Simulation summary

## ordered In0.5Ga0.25Al0.25P in P1, ordered P1 structure with 50% unlike-atom pairs
SevenNet-l3i5+D3(BJ) (machine-learned potential) results
energy relative to the Cm ordering with 46% unlike pairs: -10.31 meV per atom

## InGaAl2Sb4 in P1, P1 order with 58% unlike pairs
HSE06 results
remark: doubtful: it includes the strain energy of another functional's geometry
energy relative to the Cm ordering with 46% unlike pairs: -0.755 meV per atom